{"compound": "FrNa₂AsS₄", "space_group": "I4̄2m", "method": "PET-MAD-S 1.6 (machine-learned potential)", "average volume per atom [Å³/atom]": 29.5}
{"compound": "Sr2Sc2O5", "space_group": "C2/m", "method": "DFT (r2SCAN)", "average volume per atom [Å³/atom]": 14.7}
{"compound": "Pu2SeS", "space_group": "P4/mmm", "method": "DFT (r2SCAN)", "average volume per atom [Å³/atom]": 24.6}
{"compound": "Cu₂CdGeSe₃S", "space_group": "Cm", "method": "DFT (PBEsol)", "average volume per atom [Å³/atom]": 21.9}
{"compound": "Sc₃CoAg₂", "space_group": "Cmmm", "method": "SevenNet-l3i5 (machine-learned potential)", "average volume per atom [Å³/atom]": 18.7}
{"compound": "TiSn3S2Se6", "space_group": "Cm", "method": "HSE06+D3", "average volume per atom [Å³/atom]": 25.0}
{"compound": "Tl₂LiAgBr₂Cl₂", "space_group": "Pmm2", "method": "vdW-DF-C09", "average volume per atom [Å³/atom]": 27.2}
{"compound": "Bi₂In₂Ga₂Se₉", "space_group": "C2/m", "method": "r2SCAN+D3(BJ)", "average volume per atom [Å³/atom]": 25.5}
{"compound": "Sc₃Pd₂Ni", "space_group": "P3̄m1", "method": "DFT (PBEsol)", "average volume per atom [Å³/atom]": 16.8}
{"compound": "V3MnRe2Co3Pt3", "space_group": "P-1", "method": "MACE-MPA-0 (machine-learned potential)", "average volume per atom [Å³/atom]": 13.3}
{"compound": "ordered KAl₀.₅Ga₀.₅Se₂", "space_group": "C2", "method": "SCAN+rVV10", "average volume per atom [Å³/atom]": 29.1}
{"compound": "La₃YTe₄O₄", "space_group": "C2", "method": "DFT (r2SCAN)", "average volume per atom [Å³/atom]": 23.0}
{"compound": "ordered Sr₀.₅Ca₀.₅RuPb₂O₆", "space_group": "P1̄", "method": "DFT (r2SCAN)", "average volume per atom [Å³/atom]": 14.2}
{"compound": "NaCu₂N", "space_group": "P4/mmm", "method": "DFT (PBEsol)", "average volume per atom [Å³/atom]": 16.7}
{"compound": "orthorhombic MnCoGe", "method": "DFT (r2SCAN)", "average volume per atom [Å³/atom]": 13.0}
{"compound": "Ti₄RuFe₃", "space_group": "P4/mmm", "method": "SevenNet-0 (machine-learned potential)", "average volume per atom [Å³/atom]": 13.3}
{"compound": "ordered Cd₀.₆Hg₀.₄Se", "space_group": "Imm2", "method": "PET-MAD-S 1.6 (machine-learned potential)", "average volume per atom [Å³/atom]": 29.2}
{"compound": "La₂Pd₆Al", "space_group": "R3̄m", "method": "DFT (r2SCAN)", "average volume per atom [Å³/atom]": 19.1}
{"compound": "Zr₃GaN", "space_group": "Cmcm", "method": "DFT (r2SCAN)", "average volume per atom [Å³/atom]": 17.2}
{"compound": "Au₂Al", "space_group": "Cmc2₁", "method": "SevenNet-l3i5 (machine-learned potential)", "average volume per atom [Å³/atom]": 17.4}
{"compound": "ScAgW₂O₈", "space_group": "I4̄m2", "method": "hybrid DFT (HSE06)", "average volume per atom [Å³/atom]": 14.0}
{"compound": "Pd₇Au₅", "space_group": "C2/m", "method": "DFT (r2SCAN)", "average volume per atom [Å³/atom]": 16.0}
{"compound": "TaWSi₄", "space_group": "P4/mmm", "method": "PET-OMat-S (machine-learned potential)", "average volume per atom [Å³/atom]": 14.2}
{"compound": "Mg₄TaNbO₉", "space_group": "P3c1", "method": "hybrid DFT (HSE06)", "average volume per atom [Å³/atom]": 10.7}